* Cd4TeSe3 (space group R3m), interstitial Te, in the growth that favours it most: r2SCAN+rVV10 with HSE06 band edges defect formation energy E^f for a mid-gap Fermi level 1.93 eV
* HgGa2Se2 (space group R-3m): r2SCAN+rVV10 NN Ga–Ga separation 2.42 Å, minimum Ga–Se interatomic distance 2.45 Å, NN Hg–Hg separation 3.74 Å
* monoclinic tristrontium tungstate (Sr₃WO₆) (space group P2₁/c, no. 14), (001) surface plane, O-terminated, with 2 Sr beneath and, on the other side, O-terminated, with O and SrW beneath: r²SCAN average surface energy 0.95 J m-2, occupied surface-state energy relative to the VBM 0.52 eV, isotropic part of the mean tensile surface stress 0.6 N/m
* tetragonal PZT 25/75 (Pb₄ZrTi₃O₁₂) (space group I4mm, no. 107), (310) surface plane, terminated by a half-occupied layer of O, with Pb beneath, from the bulk band edges: HSE06 electron affinity 2.54 eV
* LaPdAs (space group P63/mmc), (10-10) surface, ending in half a plane of La over PdAs: r²SCAN outward relaxation of surface La atoms relative to the slab center -0.36 Å
* K4Er3ScO8 (space group R-3m), Sc vacancy: HSE06 (remark: 4f levels left out) (2-/3-) charge transition level above the VBM 1.60 eV, (2-/3-) charge transition level below the CBM 3.90 eV
* orthorhombic strontium tetraborate (SrB₄O₇) (space group Pmn2₁, no. 31), (100) surface plane, SrO-terminated, with B beneath, from the bulk band edges: HSE06 electron affinity -3.39 eV
* tetragonal Mg₄Pt₃Au (space group P4/mmm, no. 123), (101) surface plane, terminated by a half-occupied layer of Pt, with Mg and Pt beneath: r²SCAN surface energy 1.63 J m-2